Simulation summary

(100) B2 RuSi surface | DFT (r2SCAN) | surface energy 1.9 J/m2
cubic ordered Sr0.5Ca0.5S (Fd-3m, No. 227) | DFT (r2SCAN) | energy of formation -2.4 eV/atom